Computed values

Task: estimate the HSE06 result for Fr2LiYbBr6 [Fm-3m].
Answer: size of the largest magnetic moment inside any ytterbium atomic sphere 0.98 μB

Q: What does r2SCAN + SOC give for PtNi [R-3m]?
A: The orbital moment per Ni atom (M ∥ c) is 0.050 μB, the orbital moment per Pt atom (M ∥ c) is 0.028 μB and the m_orb(Ni) for M ∥ a is 0.025 μB.